| formula | symmetry | system | functional | remark | result |
|---|---|---|---|---|---|
| amorphous In-Ga-Zn oxide (In:Ga:Zn = 4:1:1) | - | O atom (bonded to 3 In and 1 Ga; 3.88 Å from the defect) at interstitial H (charge -1; as a hydroxyl; nearest metals Ga at 2.5 Å, In at 2.6 Å, In at 2.7 Å, Ga at 2.8 Å and In at 3.1 Å) | HSE06 on r2SCAN geometries | such values missed their lab check; a learned potential made the glass; metals trap two of the electrons, and in HSE06 such forms are almost never as stable as charge +1; includes a lasting rearrangement of the glass | electric quadrupole coupling constant C_Q of the O-17 nucleus 2.54 MHz |
| Au_Se in free-standing monolayer 2H-WSe₂ | - | - | HSE06 | - | thermodynamically stable charge state with the Fermi level at mid-gap 0.00 e; maximum stable charge state 1 e; lower limit of the stable charge-state range -1 e |
| monoclinic HfO2 | P21/c | Pd on Hf's site, net spin 1 μB at charge -3 and 0 μB at charge -4 | HISS | it has rearranged away from the named sites; a lower electronic state was found; one vibration describes it poorly; the host also self-traps holes; such barriers missed their lab check, and real ones can be far lower | E_b (Marcus), hole capture, q = -4 1.63 eV |
| amorphous Si₃N₄ with 4.3×10¹⁴ cm⁻² NH₂ and 4.3×10¹⁴ cm⁻² NH | - | reaction Zr(NMe2)4 → ZrC8H24N4* (in which the surface's N-Si bond parts; Zr(NMe2)4 = tetrakis(dimethylamido)zirconium), lateral cell area: 1.16 nm² | optB88-vdW//r2SCAN+rVV10 | not checked against measurements; its edge-sharing tetrahedra may be unusually reactive; one patch of a glass that a learned potential made; other bonds change too; the slab has a lower form | energy change from isolated reactants to adsorbed products, surface annealed -2.14 eV |
| otherwise clean Si(001)-2×1, with one Sb atom just under the site | - | reaction Cl* + H* → HCl(g) (recombinative desorption) at the two atoms of one dimer (Si-Cl and Si-H), 2.36 nm² cell | RPBE//r2SCAN+rVV10 | r2SCAN+rVV10 missed its lab check on barriers; a lower path may exist; no saddle was found | energy barrier 2.33 eV |
| the reaction Al(CH3CH(CH2)CH3)3* + TiF4* → Al(CH3CH(CH2)CH3)3F* + TiF3* on Al-terminated Al3Ti(110) | - | - | harmonic transition-state theory on optB88-vdW//rev-vdW-DF2 | the same calculation in rev-vdW-DF2 missed its lab check on barriers; the saddle is only one stage's, and another may be higher; DFT didn't follow the whole path | log10 of the forward rate coefficient in s⁻¹ per surface site at 200 °C, for unit coverages of the reactants 0.6; log10 of the forward rate coefficient in s⁻¹ per surface site at 300 °C, for unit coverages of the reactants 2.8; log10 of the forward rate coefficient in s⁻¹ per surface site at 400 °C, for unit coverages of the reactants 4.4; log10 of the reverse reaction rate per site in s⁻¹ at unit coverages and 300 °C 3.4 |
| Cd3In | Pm-3m | r2SCAN structure | PBEsol | the lattice has imaginary phonons at 295 K in one or more functionals | Fermi velocity averaged over the Fermi surface 15.0 ×10⁵ m/s |
| indium gallium zinc oxide | P2/m, #10 | substitutional aluminum on the gallium site paired with substitutional nitrogen on the oxygen site, Ga and Zn ordered in rows, charge +2, spin 1/2, on the O site with 2 Ga and 2 Zn at a mean 1.99 Å, about Cs symmetry, nucleus: Al with 4 O at 1.76 to 2.04 Å and 1 N at 1.85 Å, part of the defect, 1.85 Å from the atom with the most spin | r2SCAN on HSE06 geometries | the isotropic part lacks core polarization | a_iso(²⁷Al) -15.0 MHz; axial hyperfine coupling constant b of ²⁷Al with A∥ = a + 2b 0.85 MHz |
| neutral H atom interacting with a neutral N atom in vacuum | - | state: lowest found, energy reference: free atoms | scalar-relativistic CCSD(T) | not checked against measurements | interaction energy at a separation of 0.6 Å 7.672 eV; interaction energy at a separation of 0.7 Å 1.465 eV; interaction energy at a separation of 0.8 Å -1.600 eV; interaction energy at a separation of 0.9 Å -2.978 eV |
| bare Cu(111) | - | surface Cu atom (bonded to 9 Cu, and to O of the adsorbate; 0.1 Å above the adsorbate-free surface's top heavy atom) beside intact adsorbed MeCHO, coverage 1.14 per nm² | RPBE ΔSCF on r2SCAN+rVV10 geometries | - | Cu 2p3/2 core-electron binding energy (CEBE) from E_F on a scale anchored to one measured line 932.45 eV; Cu 2p3/2 binding energy shift relative to the substrate peak -0.36 eV |
| water-induced Si–Ge bond scission in aqueous Si(GeH₃)₂(OH)-GeH₃ (a molecular model of SiGe) | - | associative pathway in pure water, 3 extra explicit H2O | r2SCAN-D4/SMD//B3LYP-D4 | this method missed its lab check | ΔG of the reactant complex vs. separated reactants (25 °C) 7.6 kJ/mol; G_rel of the 1st intermediate (adduct, T = 25 °C, referenced to separated reactants) 71.9 kJ/mol; G(TS2) − G(separated reactants) for H transfer at 25 °C 80.3 kJ/mol; Gibbs free energy of the second intermediate (adduct) relative to the separated reactants at 25 °C 81.5 kJ/mol; Gibbs energy ΔG at 25 °C of transition state 3 (silicon–germanium bond cleavage accompanied by hydrogen transfer) referenced to infinitely separated reactants 80.0 kJ/mol; Gibbs free energy of intermediate 3 (bond cleaved, new group on the central atom) relative to the separated reactants at 25 °C 60.7 kJ/mol |
| nitrided SiO2 on Si(001) | - | Si dangling bond (backed by three Si, a centre of the Pb family) near the interface, 1.0 Å into the Si from interface 1, total charge 0, reaction: Si• + H2 → Si-H + H | RPBE | one path at one site in one model; the released atom ends up bonded, not free; the same calculation in HSE06 missed its lab check | forward reaction barrier 0.25 eV; barrier height for the reverse reaction 0.20 eV; total-energy change from initial to final state 0.05 eV |
| 4H-carborundum | - | chlorine interstitial | HSE06 | a lower state may be missing; a charge may not be stable; this method missed its lab check on levels | emission FWHM at room temperature for hole capture in charge state -1 0.45 eV |
| bare W(110) surface | - | HCOOH adsorbed, 1.13 nm² supercell, gas pressure 10 Pa | transition-state theory on optB88-vdW//r2SCAN+rVV10 | not checked against measurements | log10 of the equilibrium fractional coverage by the intact molecule at 250 °C, ignoring reactions 0.0 |
| isolated slab with 5 metal-atom layers built from bulk P42/nmc ZrO₂ in the (101) orientation | - | indexed with a = 3.6 Å, b = 3.6 Å, c = 5.2 Å, coverage of 2 H₂O per 45 Å² on each surface | r2SCAN on r2SCAN+rVV10 geometries | not checked against measurements; sensitive to the arrangement of H | magnitude of the vacuum-level step across the film 0.00 eV |
| the reaction AlHCl2* → AlCl2* + H* on Ir(111) | - | - | RPBE//rev-vdW-DF2 | a bond is so stretched that an adsorbate may be little more than its pieces | E_a from the adsorbed reactant 0.19 eV |
| neutral Si atom interacting with a neutral Ba atom in vacuum | - | state: lowest found, ratio: interaction energy / unscreened nuclear repulsion energy | scalar-relativistic r2SCAN | not checked against measurements | screening function at r = 1.2 Å 0.00781; screening function at r = 1.3 Å 0.00576; screening function at r = 1.4 Å 0.00415; screening function at r = 1.5 Å 0.00293; screening function at r = 1.6 Å 0.00201; screening function at r = 1.8 Å 0.000842 |
| 2H-tungsten(IV) sulfide | - | substitutional tellurium on the sulfur site, using elemental reference phases for the atomic chemical potentials | r2SCAN+rVV10 with HSE06 band edges | not converged with the cell's size; not checked against measurements | ΔH_f (E_F = E_VBM + E_g/2) 1.50 eV; equilibrium charge state for a mid-gap Fermi level 0.00 e |
| amorphous Al₂O₃ slab bearing 7.2 OH per square nanometer of surface | - | band of the Al-O stretch of OH bonded to Al (mixed with the motion of the slab's own bonds; one mode per cell) at the reacting site before the step O-H* + SiMe3(NMe2) → O-SiMe3* + HNMe2, lateral cell size 1.1 nm² | PBEsol | not checked against measurements; one small patch, and a learned potential made the glass; rough, from few k-points | in-plane infrared intensity I_x + I_y per cell 49 km/mol |
| ZnO (wurtzite, P6_3mc) | - | (0001) film, ε_xx = ε_yy = +2% | LDA | not checked against measurements | a-axis length 3.251 Å; lattice constant c 5.043 Å |
| adlayer of Me-amd on Ni/Si-terminated NiSi(010) (axes b < a < c) | - | 1.16 nm² cell, Me-amd: N,N'-dimethylacetamidinate | r2SCAN+rVV10//rev-vdW-DF2 | not checked against measurements; at best metastable in rev-vdW-DF2; a forced packing, past saturation | adlayer energy of formation normalized per adsorbate, 4.3 adsorbates per nm², reference gases CH₄, NH₃ and H₂ 4.00 eV |
| amorphous In-Ga-Zn oxide (In:Ga:Zn = 5:1:6) | - | O atom (neighbours Zn at 1.95 Å (which has 4 O), Zn at 1.95 Å (4 O), In at 2.12 Å (5 O), Zn at 2.14 Å (5 O)), defect-free, quenched sample 4, 1 eV broadening, energy scale calibrated to ZnO's measured peak | r2SCAN with half a core hole | such values missed their lab check; a learned potential made the glass | onset energy of the oxygen K-edge NEXAFS spectrum at the 0.25 Mb level 531.47 eV; centre of gravity of the oxygen K-edge X-ray absorption spectrum over 528–548 eV 538.98 eV; energy of the 1st of 2 peaks in the oxygen K-edge X-ray absorption spectrum 534.4 eV; O K-edge absorption peak energy (2nd of 2 peaks) 543.6 eV |
| Mo(110)-(2×1) with 0.5 ML of O in threefold hollow sites | - | surface Mo atom (bonded to O and 10 Mo, and to O of the adsorbate; 1.1 Å below the adsorbate-free surface's top heavy atom; one of 2 alike) beside reacted SiMe3(OEt) (split into C3H9Si (on O) and C2H5O (on Mo)), 0.89 nm⁻² coverage | r2SCAN ΔSCF on r2SCAN+rVV10 geometries | its lab check passed, but had no case like this; other products may be lower | Mo 3d5/2 core-electron binding energy (CEBE) from E_F on a scale anchored to one measured line 228.15 eV; Mo 3d5/2 binding energy shift relative to the substrate peak 0.26 eV; initial-state contribution to the Mo 3d5/2 core-level shift relative to the substrate peak 0.40 eV; Mo 3d5/2 final-state shift vs. the substrate line -0.14 eV |
| gaseous IrO(acac)(CO) | - | acac: acetylacetonate | ωB97M-V//ωB97X-D3(BJ) | - | lowest-energy spin multiplicity 3 |
| bare Ru(0001) surface | - | H2 adsorbed on a full inhibitor layer of 3-hexyne (bound by hexyne → C6H9* + ½ H2; 3.2 per nm²), 1.57 nm² supercell, gas pressure 10 Pa | transition-state theory on r2SCAN+rVV10 | this method missed its lab check on layers' densities and losses | log10 of the equilibrium fractional coverage by the intact molecule at 250 °C, ignoring reactions -6.8 |
| Al(CH₃)₂Cl₂* + Ti(CH₃)Cl₂* ⟶ Ti(CH₃)₂Cl₂* + Al(CH₃)Cl₂* step at the Al-terminated γ-TiAl (110) slab | - | - | harmonic transition-state theory on r2SCAN+rVV10//rev-vdW-DF2 | the same calculation in rev-vdW-DF2 missed its lab check on barriers; the energy of spin polarization is rev-vdW-DF2's; only an estimate, as no saddle converged; the slab's lower magnetic state isn't used | log10 of the forward rate coefficient in s⁻¹ per surface site at 200 °C, for unit coverages of the reactants 3.7; log10 of the forward rate coefficient in s⁻¹ per surface site at 300 °C, for unit coverages of the reactants 5.1; log10 of the forward rate coefficient in s⁻¹ per surface site at 400 °C, for unit coverages of the reactants 6.1 |
| OH-terminated α-cristobalite SiO₂(101) bearing 4.9 single Si–OH groups per square nanometer | - | surface O atom (bonded to Si, and to Al of the adsorbate; 0.4 Å below the adsorbate-free surface's top heavy atom) beside the adsorbed product of the step O-AlMe(OiPr)* + NH3 → O-Al(NH2)(OiPr)* + CH4 (earlier: AlMe2(OiPr) monomer binds at O-H and loses Me as CH4), 0.61 nm⁻² coverage | r2SCAN ΔSCF on r2SCAN+rVV10 geometries | its lab check passed, but had no case like this; the product may have lower forms | O 1s core-electron binding energy (CEBE) from the adsorbate-free substrate's vacuum level on a scale anchored to one measured line 536.89 eV; O 1s binding energy shift relative to the substrate peak -1.08 eV; initial-state contribution to the O 1s core-level shift relative to the substrate peak -1.02 eV; O 1s final-state shift vs. the substrate line -0.06 eV |
| reaction [NbO(C₂H₃O₂)(OH)₂(H₂O)] + H₂O ⇌ [NbO(C₂H₃O₂)(OH)₃(H₂O)]⁻ + H⁺ in aqueous solution | - | ligand, in any protonation state: acetate | ωB97M-V/C-PCM//B3LYP-D4 with no outer waters and a literature proton hydration energy | the same calculation in ωB97M-V/SMD missed its lab check | negative base-10 logarithm of the acid dissociation constant at 25 °C 4.7 |
| product complex of the gas-phase oxygen transfer MoO2Cl2 + CO → MoOCl2 + CO2 | - | spin singlet | r2SCAN-D4//ωB97X-D3(BJ) | not checked against measurements; spin-contaminated | ΔH(298 K) relative to separated reactants 71.7 kJ/mol |
| gas-phase reaction ZrCp(OH)3 → ZrCp(OH)2 + OH | - | - | a collision-limit estimate on PBE0-D3(BJ) | not checked against measurements | upper limit of log10 k∞ (k∞ in s⁻¹) at 200 °C -36.1; upper limit of log10 k∞ (k∞ in s⁻¹) at 300 °C -27.1; upper limit of log10 k∞ (k∞ in s⁻¹) at 400 °C -20.7 |
| diamond cubic elemental silicon | Fd-3m, #227 | sulfur on a lattice site paired with sulfur on a lattice site, charge 0, atom: Si with 1 S at 2.30 Å and 3 Si at 2.33 to 2.35 Å, 2.3 Å from the defect | r2SCAN ΔSCF | such values missed their lab check; one k-point can split like atoms by about 0.3 eV; the frozen core may make Si's shifts 10 to 20% too large; less sure, as charge may have moved towards the hole | ΔE_B(Si 2p) relative to the perfect crystal 0.35 eV; final-state contribution to the Si 2p core-level shift relative to the perfect crystal -0.35 eV |
| the aqueous cleavage of the Si-H bond of SiH3-H by F⁻ | - | 3 further explicit waters, etchant at 1 mol/L, associative path | ωB97M-V/SMD//B3LYP-D4 | this method missed its lab check | electronic energy of the pre-reaction complex with respect to the separated reactants -14.3 kJ/mol; electronic energy change from the separated reactants to the first transition state (forming the Si-F bond) 11.1 kJ/mol; electronic energy ΔE of the addition intermediate referenced to the free reactants -5.2 kJ/mol; E_elec of the Si–H cleavage/H-transfer transition state TS2 relative to the sum of the isolated reactant energies 64.0 kJ/mol; electronic energy ΔE of the product complex referenced to the free reactants -62.1 kJ/mol |